We ran HSE06 on a Ce dopant on a Dy site in bixbyite Dy₂O₃ (site 8a, first coordination shell 6 × O, average site–O distance 2.28 Å) and found that its shortest Ce–O bond length, q = +1 is 2.24 Å, its cerium displacement from the lattice site in the +1 charge state is 0.00 Å, its shortest Ce–O bond length, q = 0 is 2.36 Å, its cerium displacement from the lattice site in the 0 charge state is 0.00 Å, its shortest Ce–O bond length, q = -1 is 2.36 Å and its cerium displacement from the lattice site in the -1 charge state is 0.13 Å. We ran DD-RSH-CAM on a Ce dopant on a Zr site in HfZrO₄ (space group Cmmm) (remark: this charge state isn't settled) and found that its shortest Ce–O bond length, q = +2 is 2.09 Å and its cerium displacement from the lattice site in the +2 charge state is 0.50 Å. We ran HSE06 on a Ce dopant on an Al site in rhombohedral LaAlO₃ and found that its shortest Ce–O bond length, q = +1 is 2.11 Å, its cerium displacement from the lattice site in the +1 charge state is 0.00 Å, its shortest Ce–O bond length, q = 0 is 2.18 Å and its cerium displacement from the lattice site in the 0 charge state is 0.00 Å.